Within ωB97X-D3(BJ), gaseous SiCl2I (name: dichloroiodosilyl radical) is found to have a ZPVE of 0.122 eV.

Within ωB97X-D3(BJ), gaseous SnCl2I2 (name: dichlorodiiodotin) is found to have a ZPVE of 0.106 eV, a lowest harmonic vibrational frequency of 55 1/cm and a highest harmonic frequency of 406 1/cm.